Formula, System, Method, Remark, Result
unsupported 6-cation-layer ZrO2 (010) slab cleaved from the monoclinic P21/c phase, with 1 NH in place of 1 O per face in a 27 Å² surface unit cell, one-shot HSE06 on r²SCAN+rVV10 orbitals and geometries, not checked against measurements, "surface formation energy (mean of both faces, relative to the crystal and free NH3 and H2O at 0 K) 1.98 J m⁻²; formation energy relative to bulk monoclinic P21/c and gas-phase NH3 and H2O at 0 K 551.2 meV per cation; reaction energy ΔE per replacement of O with NH on the pristine film, consuming NH3 and releasing H2O (negative if favourable) 1.141 eV"
Pca2_1 HfO2 (010) slab in vacuum (6 cation layers), "polar c axis, coverage of 4 H2O per 26 Å² on each face", r²SCAN+rVV10, this method missed its lab check, "surface formation energy (mean of both faces, relative to the crystal and free H2O at 0 K) -1.05 J m⁻²; ΔE_ads per H2O vs. the bare slab (exothermic if negative) -1.388 eV"